Crystal, Symmetry, Case, Method, Remark, Result
cristobalite-type germanium oxide, "P41212, No. 92", -, DFT-HSE06, -, mh* (harmonic average over directions) 2.829 m₀
B4SbAsP2, "Pm, No. 6", 1 + 1 superlattice, GFN1-xTB (tight binding), -, "mh* (harmonic average over directions) 0.254 m₀; GH 117.1 GPa; Young's modulus (Voigt–Reuss–Hill average) 277.6 GPa; highest zone-center phonon frequency of the computed cell 772.3 cm⁻¹; VRH Poisson's ratio 0.185; hardness (Vickers, empirical estimate) 17.68 GPa"
TiGaRuIr, "R-3m, No. 166", 2 + 2 superlattice, DFT-r2SCAN, -, mh* (harmonic average over directions) 0.341 m₀
LaAlSe2, "Pm, No. 6", -, M11-L, -, mh* (harmonic average over directions) 0.456 m₀
MgGeSbAs, "I212121, No. 24", 3 + 3 superlattice, DFT-PBEsol, -, mh* (harmonic average over directions) 0.089 m₀
Cu2InAlS2Te2, "P1, No. 1", -, DFT-PBEsol, -, mh* (harmonic average over directions) 0.294 m₀
ordered ZnSe0.5S0.5, "P-4m2, No. 115", 1 + 1 superlattice, PBEsol+D3(BJ), -, mh* (harmonic average over directions) 0.303 m₀
Mg2SnSiN4, "Cm, No. 8", 1 + 1 superlattice, AK13, doubtful, mh* (harmonic average over directions) 1.954 m₀
Ag2AlGaS4, P2221, 2 + 2 superlattice, DFT-r2SCAN, -, mh* (harmonic average over directions) 0.740 m₀
KInO2, "P63/mmc, No. 194", -, DFT-PBEsol, doubtful, mh* (harmonic average over directions) 1.694 m₀
LiNbO3-type MgTiO3, R3c, -, optB88-vdW, -, mh* (harmonic average over directions) 1.853 m₀
LaCl2I, "P21/m, No. 11", -, DFT-HSE06, doubtful, mh* (harmonic average over directions) 1.731 m₀